At the DFT-PBE level, δ-titanium nitride (-1.2% uniaxial strain along [110]) shows a lowest ω_opt(Γ) (< 0 if imaginary) of 501.4 cm^-1.
At the hybrid DFT (HSE06) level, KAlSi [F-43m] shows a calculated smallest direct gap of 0.703 eV.
At the DFT-PBEsol level, SrMgGe [P-6m2] shows a directionally averaged resistivity–mean free path product of 37.89 10⁻¹⁶ Ω m², an in-plane ρ0 × λ (⊥ c) of 47.17 10⁻¹⁶ Ω m², a (ρλ)_c of 27.19 10⁻¹⁶ Ω m², a Poisson's ratio from the Hill-averaged bulk and shear moduli of 0.242, a polycrystalline longitudinal sound velocity of 4.233 km/s and a S-wave velocity of the polycrystalline material of 2.469 km/s.
At the PET-OMAD-S (machine-learned potential) level, rock-salt barium sulfide [Fm-3m] shows a G_Hill of 23.84 GPa, an isotropic Young's modulus in the Voigt–Reuss–Hill (VRH) scheme of 60.74 GPa, an elastic stiffness coefficient c11 of 100.1 GPa, an elastic stiffness coefficient c12 of 17.11 GPa, an elastic stiffness coefficient c44 of 16.15 GPa and a Poisson's ratio from the Hill-averaged bulk and shear moduli of 0.274.